rev-vdW-DF2 predicts that the band of the Si-O stretch of O bonded to Ru and Si (mixed with the Si-O stretch of OH bonded to Si; one mode per cell) at the reacting site after the step O-Ru(C5H5)* + HCOOH → O-Ru(O2CH)* + CpH (earlier: RuCp2 binds at O-H and loses Cp as CpH) on SiO₂(101) (α-cristobalite, 4.9 single silanols/nm²) (1.6 nm² cell) (remark: the product may have lower forms) has a mean length of the stretching bonds of 1.632 Å.